Relaxed structures from a DFT study of Ca on Al's site next to a vacancy of O in Al2O3 (R-3c)

They can include metastable forms and reference structures, such as a clean host or a free molecule. Learned potentials proposed many of the starting structures, and made any amorphous part.

A periodic cell (Al75CaO113, charge +1), relaxed in HSE06:
189
Lattice="4.7529 10.9763 -4.3267 7.1293 -9.6043 -4.3267 -11.8822 -1.372 -4.3267" pbc="T T T"
O -0.715 -1.481 -11.903
O 1.65 0.111 -11.912
O -0.916 1.372 -11.914
Al 0.003 0.011 -11.06
Al 0.002 -2.737 -10.571
Al -2.369 1.378 -10.568
Al 2.367 1.379 -10.577
O -1.464 -0.023 -9.765
O 5.494 1.257 -9.759
O 3.141 2.853 -9.762
O -1.657 5.382 -9.758
O -1.636 -5.366 -9.719
O -3.833 -4.114 -9.729
O 0.913 -4.1 -9.723
O -1.65 -2.854 -9.734
O 3.107 -2.848 -9.732
O -4.039 -1.258 -9.734
O 0.736 -1.256 -9.724
O 5.479 -1.256 -9.74
O 3.291 0.012 -9.721
O -4.03 1.256 -9.734
O 0.722 1.254 -9.745
O -1.648 2.855 -9.738
O -3.836 4.116 -9.738
O 0.935 4.1 -9.739
Al -4.756 -5.487 -8.895
Al 0.005 -5.48 -8.884
Al -2.385 -1.374 -8.904
Al 2.384 -1.377 -8.905
Al 7.139 -1.353 -8.895
Al -4.746 2.748 -8.888
Al 4.788 2.75 -8.927
Al -2.374 6.849 -8.895
Al -0.006 2.738 -8.809
Al 4.797 -0.027 -8.455
Al -4.754 -8.229 -8.408
Al -2.38 -4.118 -8.406
Al 2.362 -4.105 -8.411
Al -4.75 0.004 -8.407
Al -0.027 -0.006 -8.437
Al 9.512 0 -8.393
Al -2.358 4.117 -8.41
Al 2.386 4.109 -8.428
Al -4.748 8.227 -8.409
O 1.56 2.671 -7.65
O -0.924 -9.608 -7.586
O -3.101 -8.347 -7.587
O -5.48 -6.749 -7.585
O -0.729 -6.748 -7.577
O -3.299 -5.495 -7.577
O 1.446 -5.476 -7.563
O -5.484 -4.229 -7.581
O -0.734 -4.227 -7.561
O 4.013 -4.215 -7.57
O -3.107 -2.638 -7.572
O 1.64 -2.606 -7.56
O 6.395 -2.62 -7.566
O -5.669 -1.381 -7.574
O -0.928 -1.387 -7.578
O 8.589 -1.364 -7.556
O 3.817 -1.34 -7.563
O -3.109 -0.119 -7.571
O 6.416 -0.109 -7.579
O -0.775 1.417 -7.623
O -5.488 1.484 -7.573
O 4.147 1.475 -7.611
O 8.786 1.487 -7.574
O -3.323 2.751 -7.584
O 6.234 2.758 -7.57
O -5.494 4.004 -7.565
O -0.726 4.027 -7.618
O 4.034 3.983 -7.557
O 8.788 4.009 -7.574
O -7.854 5.599 -7.562
O -3.113 5.603 -7.577
O 1.656 5.595 -7.577
O -5.673 6.863 -7.571
O -0.925 6.856 -7.574
O -3.105 8.128 -7.577
O 1.611 -0.064 -7.504
Al 2.562 1.367 -6.933
Al -2.39 1.395 -6.763
Al -7.124 -6.861 -6.722
Al -2.378 -6.865 -6.73
Al 2.362 -6.851 -6.715
Al -4.751 -2.76 -6.73
Al -0.019 -2.746 -6.734
Al 4.744 -2.737 -6.734
Al 9.512 -2.728 -6.716
Al -7.105 1.389 -6.702
Al 7.145 1.374 -6.734
Al -0.005 5.447 -6.742
Al -4.756 5.488 -6.73
Al 4.755 5.482 -6.718
Al -2.373 9.608 -6.749
Al 2.383 -9.59 -6.257
Al -0.006 -5.486 -6.251
Al 4.743 -5.488 -6.256
Al -2.389 -1.381 -6.271
Al 7.132 -1.375 -6.254
Al 4.792 2.761 -6.265
Al -2.368 6.854 -6.258
Al -4.75 -5.509 -6.242
Al -7.113 -1.382 -6.235
Al 2.351 -1.368 -6.242
Al -4.75 2.742 -6.243
Al -9.496 2.786 -6.219
Al 2.357 6.85 -6.238
Al 7.135 6.853 -6.243
Ca 0.144 2.526 -5.869
O 3.102 -8.115 -5.402
O 5.68 -6.872 -5.432
O 0.927 -6.846 -5.408
O -1.642 -5.602 -5.406
O 3.104 -5.59 -5.396
O 7.861 -5.611 -5.429
O -8.777 -3.998 -5.416
O -4.029 -4.016 -5.412
O 0.731 -4 -5.404
O 5.476 -4.003 -5.417
O -6.211 -2.751 -5.413
O -1.456 -2.746 -5.394
O 3.288 -2.726 -5.407
O -8.79 -1.476 -5.441
O -4.024 -1.499 -5.41
O 0.702 -1.468 -5.388
O 5.47 -1.478 -5.42
O -6.418 0.108 -5.396
O -1.615 0.103 -5.414
O 3.018 0.171 -5.409
O -3.894 1.319 -5.42
O -8.604 1.372 -5.437
O 5.652 1.375 -5.41
O -6.41 2.634 -5.406
O -1.89 2.62 -5.381
O 2.976 2.572 -5.44
O -4.062 4.244 -5.402
O 5.472 4.219 -5.395
O 0.815 4.437 -5.366
O -1.464 5.492 -5.408
O 3.322 5.497 -5.396
O 0.722 6.82 -5.406
O 5.487 6.751 -5.404
O 3.095 8.339 -5.388
O 0.925 9.625 -5.403
Al 4.747 -8.227 -4.56
Al -2.393 -4.131 -4.561
Al 2.389 -4.115 -4.562
Al -9.501 0.002 -4.564
Al -4.773 -0.03 -4.569
Al 4.786 -0.015 -4.567
Al -2.413 4.14 -4.572
Al 2.386 4.165 -4.555
Al 4.75 8.224 -4.559
Al -0.173 -0.242 -4.397
Al 2.392 -6.847 -4.078
Al -4.753 -2.762 -4.083
Al -0.001 -2.842 -4.074
Al 4.754 -2.751 -4.088
Al -7.126 1.375 -4.073
Al -2.463 1.405 -4.105
Al 0.012 5.525 -4.093
Al 4.757 5.495 -4.077
Al 2.52 1.35 -3.976
O -0.709 1.253 -3.356
O 1.572 2.781 -3.38
O -5.476 -1.267 -3.253
O 4.014 -1.244 -3.269
O 1.423 0.014 -3.312
O -0.921 4.106 -3.273
O 3.81 4.089 -3.255
O 1.645 -5.373 -3.239
O -0.928 -4.147 -3.234
O 3.829 -4.112 -3.247
O -3.105 -2.863 -3.245
O 1.645 -2.856 -3.246
O -0.743 -1.354 -3.164
O -3.29 -0.006 -3.246
O -5.483 1.262 -3.236
O 4.09 1.262 -3.226
O -3.136 2.868 -3.207
O 1.662 5.376 -3.195
Al -2.416 -1.395 -2.369
Al 2.381 -1.389 -2.404
Al -0.016 2.745 -2.406
Al 0.002 -0.006 -1.847
O 0.93 -1.373 -1.087
O -1.647 -0.1 -1.088
O 0.733 1.484 -1.108

A periodic cell (Al75CaO113, net moment 1 μB), relaxed in HSE06:
189
Lattice="4.7529 10.9763 -4.3267 7.1293 -9.6043 -4.3267 -11.8822 -1.372 -4.3267" pbc="T T T"
O -0.72 -1.481 -11.903
O 1.649 0.112 -11.905
O -0.919 1.373 -11.911
Al 0 0.009 -11.058
Al 0 -2.737 -10.574
Al -2.368 1.378 -10.569
Al 2.366 1.379 -10.575
O -1.466 -0.025 -9.766
O 5.491 1.258 -9.752
O 3.138 2.855 -9.764
O -1.659 5.387 -9.759
O -1.642 -5.369 -9.723
O -3.833 -4.111 -9.727
O 0.909 -4.104 -9.727
O -1.65 -2.854 -9.733
O 3.105 -2.85 -9.734
O -4.036 -1.259 -9.735
O 0.732 -1.261 -9.73
O 5.479 -1.253 -9.738
O 3.295 0.008 -9.731
O -4.028 1.258 -9.736
O 0.721 1.253 -9.745
O -1.649 2.858 -9.741
O -3.835 4.117 -9.737
O 0.934 4.103 -9.738
Al -4.755 -5.486 -8.893
Al 0 -5.484 -8.888
Al -2.385 -1.372 -8.898
Al 2.38 -1.374 -8.901
Al 7.138 -1.344 -8.897
Al -4.748 2.747 -8.889
Al 4.776 2.747 -8.915
Al -2.373 6.853 -8.894
Al -0.005 2.737 -8.805
Al -4.754 -8.23 -8.41
Al -2.38 -4.116 -8.406
Al 2.36 -4.109 -8.413
Al -4.755 0.003 -8.411
Al -0.02 -0.005 -8.431
Al 4.783 -0.021 -8.444
Al 9.513 0.005 -8.407
Al -2.36 4.116 -8.411
Al 2.383 4.106 -8.424
Al -4.751 8.23 -8.406
O 1.556 2.674 -7.651
O -0.925 -9.606 -7.584
O -3.103 -8.345 -7.583
O -5.479 -6.748 -7.581
O -0.731 -6.747 -7.578
O -3.298 -5.493 -7.575
O 1.445 -5.482 -7.567
O -5.482 -4.228 -7.579
O -0.733 -4.227 -7.565
O 4.014 -4.219 -7.571
O -3.107 -2.636 -7.571
O 1.644 -2.623 -7.566
O 6.401 -2.619 -7.567
O -5.676 -1.376 -7.574
O -0.925 -1.384 -7.576
O 3.829 -1.36 -7.572
O 8.591 -1.358 -7.56
O -3.114 -0.12 -7.573
O 6.412 -0.106 -7.578
O -0.785 1.42 -7.637
O -5.497 1.483 -7.579
O 4.108 1.474 -7.601
O 8.782 1.489 -7.577
O -3.325 2.748 -7.585
O 6.224 2.754 -7.571
O -5.492 4.006 -7.566
O -0.728 4.043 -7.627
O 4.035 3.995 -7.565
O 8.784 4.009 -7.574
O -7.854 5.605 -7.566
O -3.111 5.602 -7.575
O 1.661 5.605 -7.58
O -5.673 6.862 -7.568
O -0.923 6.861 -7.574
O -3.105 8.124 -7.573
O 1.638 -0.101 -7.546
Al 2.51 1.353 -6.865
Al -2.39 1.388 -6.753
Al -7.124 -6.862 -6.723
Al -2.379 -6.865 -6.729
Al 2.36 -6.855 -6.717
Al -4.753 -2.754 -6.73
Al -0.011 -2.747 -6.731
Al 4.752 -2.742 -6.733
Al 9.512 -2.726 -6.716
Al -7.127 1.375 -6.722
Al 7.14 1.377 -6.733
Al -4.755 5.488 -6.728
Al 0.001 5.456 -6.742
Al 4.754 5.492 -6.725
Al -2.377 9.608 -6.743
Al 2.382 -9.593 -6.258
Al -0.006 -5.487 -6.251
Al 4.741 -5.491 -6.253
Al -2.381 -1.37 -6.257
Al 7.133 -1.372 -6.253
Al 4.773 2.759 -6.258
Al -2.368 6.856 -6.255
Al -4.75 -5.505 -6.241
Al -7.127 -1.382 -6.246
Al 2.365 -1.378 -6.25
Al -4.757 2.738 -6.243
Al -9.506 2.772 -6.237
Al 2.361 6.863 -6.244
Al 7.135 6.854 -6.246
Ca 0.119 2.56 -5.879
O 3.1 -8.116 -5.402
O 0.924 -6.851 -5.408
O 5.677 -6.862 -5.42
O -1.643 -5.601 -5.408
O 3.1 -5.591 -5.396
O 7.857 -5.604 -5.422
O -8.777 -4.003 -5.41
O -4.027 -4.012 -5.411
O 0.728 -4.009 -5.405
O 5.479 -4.006 -5.417
O -6.211 -2.748 -5.412
O -1.456 -2.745 -5.404
O 3.295 -2.738 -5.408
O -8.781 -1.485 -5.416
O -4.028 -1.496 -5.41
O 0.726 -1.502 -5.397
O 5.478 -1.482 -5.415
O -6.426 0.105 -5.406
O -1.633 0.113 -5.41
O 3.087 0.127 -5.422
O -3.907 1.319 -5.421
O -8.604 1.374 -5.431
O 5.662 1.376 -5.412
O -6.416 2.632 -5.41
O -1.912 2.622 -5.375
O 3.028 2.599 -5.437
O -4.066 4.244 -5.401
O 5.476 4.225 -5.402
O 0.833 4.458 -5.365
O -1.461 5.492 -5.408
O 3.327 5.51 -5.401
O 0.723 6.834 -5.413
O 5.491 6.754 -5.404
O 3.106 8.351 -5.405
O 0.929 9.628 -5.408
Al 4.75 -8.227 -4.564
Al -2.383 -4.124 -4.564
Al 2.381 -4.115 -4.562
Al -9.505 0 -4.567
Al -4.78 -0.025 -4.572
Al 4.772 -0.01 -4.57
Al -2.416 4.139 -4.567
Al 2.4 4.164 -4.556
Al 4.753 8.231 -4.562
Al -0.045 -0.114 -4.488
Al 2.387 -6.851 -4.08
Al -4.75 -2.756 -4.085
Al 0 -2.787 -4.083
Al 4.754 -2.75 -4.087
Al 2.434 1.33 -4.05
Al -7.133 1.375 -4.083
Al -2.445 1.393 -4.099
Al 0.02 5.529 -4.093
Al 4.761 5.5 -4.082
O -3.099 -2.85 -3.252
O -5.481 -1.265 -3.253
O 4.021 -1.258 -3.255
O -0.719 1.273 -3.306
O 1.6 2.822 -3.335
O -0.92 4.112 -3.273
O 3.82 4.106 -3.255
O 1.647 -5.376 -3.239
O -0.92 -4.123 -3.24
O 3.831 -4.116 -3.248
O 1.648 -2.86 -3.243
O -0.726 -1.287 -3.223
O -3.301 -0.001 -3.245
O 1.456 -0.014 -3.239
O -5.492 1.26 -3.238
O 4.041 1.257 -3.245
O -3.137 2.865 -3.202
O 1.664 5.391 -3.197
Al -2.388 -1.374 -2.394
Al 2.384 -1.392 -2.391
Al -0.012 2.75 -2.403
Al 0.008 -0.002 -1.891
O 0.924 -1.375 -1.077
O -1.642 -0.099 -1.091
O 0.73 1.486 -1.096

A periodic cell (Al75CaO113, charge -1), relaxed in HSE06:
189
Lattice="4.7529 10.9763 -4.3267 7.1293 -9.6043 -4.3267 -11.8822 -1.372 -4.3267" pbc="T T T"
O -0.724 -1.481 -11.902
O 1.646 0.112 -11.901
O -0.922 1.373 -11.907
Al -0.003 0.006 -11.056
Al -0.001 -2.739 -10.576
Al -2.368 1.377 -10.57
Al 2.365 1.378 -10.573
O -1.467 -0.027 -9.768
O 3.133 2.858 -9.767
O -1.661 5.392 -9.761
O -1.646 -5.371 -9.722
O -3.832 -4.108 -9.724
O 0.905 -4.108 -9.729
O -1.649 -2.854 -9.731
O 3.103 -2.853 -9.737
O -4.032 -1.259 -9.735
O 0.728 -1.265 -9.737
O 5.476 -1.251 -9.736
O 3.295 0.004 -9.737
O -4.025 1.26 -9.737
O 0.719 1.252 -9.747
O 5.485 1.259 -9.742
O -1.65 2.862 -9.744
O -3.835 4.117 -9.737
O 0.931 4.107 -9.74
Al -4.754 -5.486 -8.89
Al -0.005 -5.489 -8.89
Al -2.383 -1.371 -8.892
Al 2.376 -1.375 -8.9
Al 7.132 -1.337 -8.896
Al -4.751 2.747 -8.891
Al 4.76 2.743 -8.902
Al -2.372 6.857 -8.892
Al -0.002 2.739 -8.802
Al -4.754 -8.232 -8.413
Al -2.379 -4.116 -8.405
Al 2.359 -4.115 -8.414
Al -4.757 0.004 -8.413
Al -0.013 -0.003 -8.424
Al 4.761 -0.009 -8.425
Al 9.512 0.008 -8.416
Al -2.364 4.117 -8.412
Al 2.381 4.103 -8.419
Al -4.755 8.232 -8.404
O -0.796 1.425 -7.651
O 1.547 2.684 -7.654
O -0.927 -9.605 -7.58
O -3.105 -8.345 -7.581
O -5.479 -6.748 -7.578
O -0.734 -6.747 -7.578
O -3.298 -5.491 -7.572
O 1.444 -5.488 -7.568
O -5.479 -4.229 -7.576
O -0.732 -4.228 -7.565
O 4.014 -4.224 -7.571
O -3.107 -2.634 -7.57
O 1.647 -2.64 -7.572
O 6.404 -2.619 -7.566
O -5.677 -1.373 -7.572
O -0.923 -1.384 -7.575
O 3.838 -1.381 -7.582
O 8.591 -1.353 -7.56
O -3.117 -0.121 -7.575
O 1.653 -0.132 -7.578
O 6.405 -0.105 -7.575
O -5.504 1.482 -7.584
O 4.062 1.476 -7.583
O 8.779 1.489 -7.577
O -3.328 2.746 -7.586
O 6.215 2.749 -7.572
O -5.49 4.008 -7.568
O 4.036 4.007 -7.575
O 8.78 4.007 -7.573
O -0.732 4.06 -7.636
O -7.854 5.609 -7.567
O -3.11 5.602 -7.573
O 1.664 5.613 -7.582
O -5.672 6.861 -7.564
O -0.922 6.866 -7.573
O -3.106 8.121 -7.569
Al 2.432 1.338 -6.774
Al -7.124 -6.862 -6.724
Al -2.38 -6.865 -6.727
Al 2.358 -6.86 -6.718
Al -4.753 -2.749 -6.728
Al -0.003 -2.749 -6.726
Al 4.757 -2.746 -6.73
Al 9.513 -2.724 -6.714
Al -7.148 1.361 -6.741
Al -2.391 1.383 -6.746
Al 7.135 1.378 -6.73
Al -4.755 5.487 -6.727
Al 0.005 5.466 -6.741
Al 4.752 5.497 -6.728
Al -2.382 9.608 -6.735
Al 2.378 -9.596 -6.256
Al 4.74 -5.496 -6.251
Al -7.14 -1.38 -6.255
Al 2.38 -1.384 -6.255
Al 4.757 2.752 -6.254
Al -2.369 6.858 -6.252
Al -4.751 -5.502 -6.239
Al -0.006 -5.489 -6.249
Al -2.373 -1.361 -6.247
Al 7.133 -1.371 -6.25
Al -4.764 2.732 -6.244
Al -9.513 2.764 -6.248
Al 2.363 6.871 -6.245
Al 7.134 6.854 -6.248
Ca 0.095 2.601 -5.896
O 3.098 -8.119 -5.401
O 0.921 -6.858 -5.408
O 5.674 -6.856 -5.409
O -1.645 -5.599 -5.41
O 3.097 -5.594 -5.395
O 7.854 -5.598 -5.413
O -8.777 -4.009 -5.404
O -4.026 -4.01 -5.409
O 0.726 -4.018 -5.404
O 5.482 -4.011 -5.416
O 3.302 -2.751 -5.409
O -6.21 -2.744 -5.41
O -1.456 -2.744 -5.408
O -8.774 -1.492 -5.396
O -4.029 -1.494 -5.409
O 0.744 -1.528 -5.406
O 5.489 -1.49 -5.406
O -6.431 0.103 -5.412
O -1.638 0.125 -5.414
O 3.157 0.079 -5.437
O -3.917 1.317 -5.424
O -8.603 1.373 -5.425
O 5.675 1.376 -5.411
O -6.419 2.63 -5.411
O -1.931 2.623 -5.371
O 3.082 2.637 -5.428
O -4.07 4.243 -5.401
O 5.482 4.231 -5.408
O 0.848 4.479 -5.363
O -1.46 5.492 -5.407
O 3.331 5.52 -5.402
O 0.721 6.847 -5.417
O 5.493 6.757 -5.402
O 3.108 8.356 -5.41
O 0.927 9.63 -5.408
Al 4.752 -8.229 -4.567
Al -2.374 -4.119 -4.564
Al 2.374 -4.116 -4.562
Al -9.51 -0.003 -4.57
Al -4.784 -0.021 -4.573
Al 0.077 -0.002 -4.592
Al 4.767 -0.005 -4.566
Al -2.419 4.137 -4.561
Al 2.413 4.157 -4.553
Al 4.753 8.236 -4.564
Al 2.38 -6.856 -4.081
Al -4.749 -2.751 -4.085
Al 4.755 -2.75 -4.086
Al 0 -2.745 -4.083
Al 2.342 1.312 -4.131
Al -7.139 1.374 -4.092
Al -2.424 1.381 -4.094
Al 0.028 5.532 -4.091
Al 4.764 5.503 -4.086
O -3.097 -2.842 -3.254
O -0.728 1.288 -3.273
O 4.007 1.25 -3.261
O 1.62 2.859 -3.299
O -0.919 4.116 -3.273
O 1.648 -5.378 -3.239
O -0.916 -4.108 -3.243
O 3.832 -4.12 -3.247
O 1.652 -2.865 -3.24
O -5.486 -1.264 -3.25
O -0.72 -1.253 -3.249
O 4.029 -1.272 -3.239
O -3.308 0.001 -3.245
O 1.477 -0.038 -3.187
O -5.499 1.258 -3.238
O -3.138 2.861 -3.198
O 3.83 4.122 -3.249
O 1.666 5.407 -3.195
Al -2.37 -1.362 -2.41
Al 2.387 -1.395 -2.381
Al -0.006 2.751 -2.404
Al 0.011 -0.004 -1.934
O 0.921 -1.378 -1.067
O -1.641 -0.1 -1.092
O 0.726 1.487 -1.089

A periodic cell (Al75CaO113, charge +1), relaxed in DD-r2SCAN (32.2% exact exchange):
189
Lattice="4.7188 10.8976 -4.2966 7.0782 -9.5354 -4.2966 -11.797 -1.3622 -4.2966" pbc="T T T"
O -0.712 -1.47 -11.821
O 1.637 0.109 -11.83
O -0.91 1.362 -11.832
Al 0.001 0.01 -10.983
Al 0 -2.718 -10.499
Al -2.353 1.368 -10.496
Al 2.349 1.368 -10.505
O -1.626 -5.329 -9.654
O -3.807 -4.086 -9.662
O 0.904 -4.071 -9.656
O -1.639 -2.834 -9.667
O 3.084 -2.828 -9.665
O -4.011 -1.251 -9.667
O 0.73 -1.249 -9.657
O 5.439 -1.248 -9.672
O -1.455 -0.024 -9.697
O 3.266 0.012 -9.654
O -4.002 1.247 -9.667
O 0.716 1.244 -9.677
O 5.454 1.248 -9.692
O -1.637 2.832 -9.671
O 3.117 2.831 -9.694
O -3.81 4.085 -9.671
O 0.926 4.07 -9.671
O -1.646 5.343 -9.69
Al 4.752 2.729 -8.864
Al -4.724 -5.449 -8.833
Al 0.004 -5.442 -8.822
Al -2.37 -1.366 -8.842
Al 2.366 -1.368 -8.843
Al 7.086 -1.344 -8.833
Al -4.714 2.727 -8.826
Al -2.358 6.799 -8.833
Al -0.007 2.717 -8.745
Al -4.721 -8.171 -8.351
Al 2.344 -4.076 -8.354
Al -4.717 0.003 -8.35
Al -0.028 -0.007 -8.38
Al 4.762 -0.027 -8.397
Al -2.343 4.086 -8.352
Al 2.366 4.079 -8.37
Al -4.715 8.168 -8.353
Al -2.364 -4.089 -8.349
Al 9.442 -0.001 -8.337
O -0.771 1.404 -7.57
O 4.116 1.463 -7.558
O 1.548 2.651 -7.597
O -0.724 3.997 -7.564
O -0.918 -9.54 -7.534
O -3.081 -8.287 -7.535
O -5.443 -6.702 -7.534
O -0.726 -6.701 -7.525
O -3.276 -5.457 -7.525
O 1.435 -5.438 -7.512
O -5.446 -4.199 -7.529
O -0.73 -4.197 -7.51
O 3.982 -4.185 -7.518
O -3.086 -2.62 -7.52
O 1.627 -2.589 -7.508
O 6.348 -2.603 -7.515
O -5.628 -1.373 -7.522
O -0.922 -1.377 -7.526
O 8.527 -1.355 -7.505
O 3.789 -1.331 -7.51
O -3.089 -0.118 -7.519
O 1.598 -0.064 -7.453
O 6.368 -0.108 -7.527
O -5.45 1.472 -7.522
O 8.721 1.475 -7.522
O -3.301 2.73 -7.533
O 6.188 2.737 -7.518
O -5.457 3.976 -7.513
O 4.004 3.955 -7.505
O 8.724 3.98 -7.523
O -7.8 5.558 -7.511
O -3.092 5.561 -7.525
O 1.642 5.554 -7.525
O -5.633 6.813 -7.519
O -0.919 6.805 -7.522
O -3.084 8.07 -7.525
Al 2.543 1.356 -6.884
Al -7.074 -6.813 -6.675
Al -2.363 -6.817 -6.683
Al 2.344 -6.803 -6.669
Al -4.718 -2.741 -6.683
Al -0.02 -2.727 -6.688
Al 4.709 -2.718 -6.688
Al 9.442 -2.709 -6.67
Al -7.055 1.379 -6.656
Al -2.375 1.385 -6.716
Al 7.092 1.363 -6.688
Al -4.723 5.448 -6.683
Al -0.006 5.404 -6.694
Al 4.719 5.442 -6.671
Al -2.357 9.538 -6.701
Al 2.365 -9.522 -6.215
Al -4.718 -5.47 -6.2
Al -0.008 -5.447 -6.209
Al 4.708 -5.449 -6.214
Al -7.062 -1.373 -6.194
Al -2.373 -1.371 -6.229
Al 2.333 -1.36 -6.2
Al 7.08 -1.365 -6.212
Al -4.718 2.723 -6.201
Al 4.756 2.741 -6.223
Al -9.429 2.764 -6.179
Al -2.352 6.804 -6.216
Al 2.339 6.801 -6.197
Al 7.082 6.803 -6.201
Ca 0.149 2.493 -5.815
O 3.079 -8.058 -5.365
O 0.918 -6.797 -5.371
O 5.637 -6.823 -5.395
O -1.631 -5.561 -5.369
O 7.803 -5.571 -5.393
O 3.081 -5.55 -5.36
O -8.715 -3.97 -5.379
O -4.001 -3.988 -5.375
O 0.725 -3.973 -5.368
O 5.436 -3.976 -5.38
O -6.168 -2.732 -5.375
O -1.447 -2.726 -5.357
O 3.262 -2.708 -5.37
O -8.727 -1.465 -5.405
O -3.996 -1.488 -5.373
O 0.697 -1.458 -5.352
O 5.43 -1.467 -5.383
O -6.373 0.105 -5.359
O -1.603 0.102 -5.378
O 2.996 0.168 -5.371
O -3.868 1.309 -5.383
O -8.545 1.361 -5.4
O 5.609 1.364 -5.373
O -6.365 2.615 -5.369
O 2.952 2.553 -5.403
O -4.035 4.213 -5.365
O 5.431 4.188 -5.359
O -1.455 5.453 -5.37
O 3.296 5.458 -5.36
O 5.447 6.702 -5.368
O 0.716 6.771 -5.369
O 3.072 8.279 -5.352
O 0.916 9.555 -5.366
O -1.879 2.602 -5.345
O 0.809 4.404 -5.331
Al 4.712 -8.168 -4.529
Al -2.377 -4.102 -4.53
Al 2.37 -4.087 -4.531
Al -9.434 0.001 -4.532
Al -4.74 -0.03 -4.537
Al 4.751 -0.016 -4.536
Al -2.396 4.111 -4.541
Al 2.368 4.136 -4.525
Al 4.715 8.165 -4.528
Al -0.172 -0.241 -4.368
Al 2.373 -6.799 -4.052
Al -4.72 -2.743 -4.056
Al 4.719 -2.732 -4.061
Al -2.447 1.395 -4.079
Al 0.011 5.485 -4.067
Al 4.721 5.455 -4.051
Al -0.002 -2.821 -4.047
Al -7.076 1.364 -4.047
Al 2.502 1.34 -3.949
O 1.56 2.761 -3.356
O 1.412 0.014 -3.292
O -0.704 1.245 -3.336
O -0.915 4.075 -3.252
O 1.632 -5.336 -3.217
O -0.922 -4.117 -3.213
O 3.801 -4.083 -3.226
O -3.084 -2.842 -3.224
O 1.631 -2.836 -3.225
O -5.438 -1.259 -3.231
O 3.983 -1.236 -3.247
O -3.266 -0.007 -3.225
O -5.445 1.252 -3.215
O 4.06 1.253 -3.204
O -3.115 2.846 -3.186
O 3.782 4.059 -3.234
O 1.648 5.337 -3.175
O -0.739 -1.345 -3.143
Al -2.4 -1.385 -2.352
Al 2.363 -1.379 -2.387
Al -0.018 2.725 -2.388
Al 0 -0.007 -1.837
O 0.921 -1.363 -1.081
O -1.636 -0.099 -1.082
O 0.726 1.471 -1.102
